Calculated properties

Fe7Ni in I4/mmm, #139; N12; energy of formation: 0.04 eV per atom
Sc3O in P63/mcm, #193; DFT-LDA (remark: doubtful: it includes the strain energy of another functional's geometry); energy of formation: -1.69 eV per atom
H4Pb2CuO4Cl2 in P4mm; r²SCAN; energy of formation: -1.16 eV per atom
YZn2Al in P63/mmc, #194; BLYP; energy of formation: -0.41 eV per atom
CsAcSe2 in P63/mmc, #194; r²SCAN+rVV10; energy of formation: -2.10 eV per atom
Cu2HgTiSe2Te2 in C2, #5; GGA-PBEsol; energy of formation: -0.31 eV per atom
La9Ir2Sn3 in P-3m1; mBEEF (remark: doubtful: it includes the strain energy of another functional's geometry); energy of formation: -0.63 eV per atom
Pb3Zn5S6Se2 in P3m1; GGA-PBEsol; energy of formation: -0.56 eV per atom